At the r2SCAN ΔSCF on r2SCAN+rVV10 geometries level, a surface Y atom (bonded to 4 O and 2 F; 0.9 Å below the surface's top heavy atom) of fluorinated bixbyite Y₂O₃(111) slab with 9.3 F atoms per nm² of surface (remark: its lab check passed, but had no case like this; one of several forms of this termination; less sure for a transition metal in a compound) shows an yttrium 3d5/2 core-electron binding energy shift (ΔCEBE) from the same level in the substrate of 1.22 eV, an initial-state contribution to the Y 3d5/2 core-level shift relative to the substrate peak of 0.98 eV and a ΔBE_final(Y 3d5/2) vs. substrate peak of 0.24 eV.